Computed values

Q: What does r2SCAN give for RuLiZn2 (No. 225) (remark: doubtful)?
A: The mean carrier speed at the Fermi energy is 5.391 10⁵ m/s.

Task: estimate the PET-OMAD-S (machine-learned potential) result for WAl (No. 129).
Answer: B_0 184 GPa

Task: estimate the r2SCAN result for LaRh2B2C (I4/mmm) (on the lattice of LaRh2B2N).
Answer: computed electronic band gap 0.00 eV

Q: What does PBEsol give for Pb2Sb2O4IBr (No. 6)?
A: The harmonic mean of the directional hole effective masses is 1.154 m0, the maximum zone-centre vibrational frequency of the computational cell is 547.9 1/cm and the formation energy referenced to the P21/m phases of PbSbO2I and PbSbO2Br is 3.520 meV atom⁻¹.

Q: What does rSCAN give for VO2 (Fm-3m)?
A: The computed electronic band gap is 0.00 eV.
In experiments on VO2 (monoclinic M1, P21/c), the optical gap is 0.6 eV.

Q: What does PBEsol give for CaCuO2 (P4/mmm) (+2% biaxial strain in the (100) plane)?
A: The D(E) averaged from about 0.2 eV below to about 0.2 eV above E_F is 0.178 states/eV per atom, the mean carrier speed at the Fermi energy is 6.664 10⁵ m/s, the E(ε) − E(0) is 5.912 meV atom⁻¹ and the mean in-plane stress σ_∥ (positive = tensile) is 4.252 GPa.

Q: What does PET-MAD-S 1.6 (machine-learned potential) give for Ag2ZnGeTe4 (I-42m)?
A: The E_form is -0.21 eV/atom.

Task: estimate the r2SCAN result for Hf2N2Te (No. 71).
Answer: harmonic mean of the directional hole effective masses 0.668 m0

Task: estimate the MACE-MPA-0 (machine-learned potential) result for In3AlAsSb3 (No. 6).
Answer: B_0 45 GPa

Q: What does r2SCAN+SOC give for RbKSb2S4 (C2) (+1.6% biaxial strain in the (001) plane, other dimensions held)?
A: The computed electronic band gap is 1.94 eV.

Task: estimate the SCAN+rVV10 result for Cu2VTe2S2 (No. 35).
Answer: computed electronic band gap 0.00 eV

Task: estimate the PBEsol result for Ta5Mo (No. 123).
Answer: D(E) averaged from about 0.4 eV below to about 0.4 eV above E_F 1.128 states/eV per atom and maximum zone-centre vibrational frequency of the computational cell 218.5 1/cm